When a gain peak (mostly the N-C stretch of CH3 bonded to N) in the infrared difference spectrum (after less before, reacting groups only, field normal to the surface, 20 cm-1 line width) of the step NMe2* → NMe* + CH3* (earlier: NMe2 is adsorbed alone) on clean (0001) surface of ruthenium (1.0 nm² surface cell) is calculated with r2SCAN+rVV10 (remark: such values missed their lab check in r2SCAN+rVV10; the product may have lower forms), the harm. freq. is 1071 cm⁻¹.

We ran r2SCAN+rVV10 on a loss peak (mostly the S-H stretch of hydrogen-bonded SH2 bonded to Zn) in the infrared difference spectrum (after less before, reacting groups only, field normal to the surface, 20 cm-1 line width) of the step S-H* + HfCl4 → S-HfCl3* + HCl on zinc-blende ZnS(110) with 1 ML of H$_2$S (one per surface Zn), one-third dissociated into SH and H (1.2 nm² surface cell) (remark: the product may have lower forms) and found that its harm. freq. is 2259 cm⁻¹.

We ran r2SCAN on phosphorus substituting for tellurium in zinc-blende CdTe (F$\bar{4}$3m, No. 216) (charge -1, Td symmetry, local vibrational mode: the only one, 3-fold degenerate) and found that its harm. freq. is 305 cm⁻¹ and its harmonic vibrational frequency (64-site supercell, single k-point) is 304 cm⁻¹.

When the band of the bend of OH bonded to Ga and In (mixed with the bend of OH bonded to two Zn; the 3rd highest in wavenumber of 4 such; one mode per cell) at the reacting site before the step O-H* + O-WF5* → (O)2WF4* + HF (earlier: WF6 binds at O-H and loses F as HF) on a-InGaZnO$_4$ terminated by OH at an areal density of 6.9 nm⁻² (1.2 nm² surface cell) is calculated with PBEsol (remark: such values missed their lab check in r2SCAN+rVV10; one small patch, and a learned potential made the glass), the harm. freq. is 887 cm⁻¹.